First-principles data

compound & symmetry & method & remark & ΔH_mix relative to Pt5Ag4 (I4/mmm) and Cu5Ag4 (I4/mmm) [meV/atom] \\
\hline
Cu4PtAg4 & I4/mmm & EAM (force field) & doubtful: the cell and its end members may not have kept one structure & -4.219 \\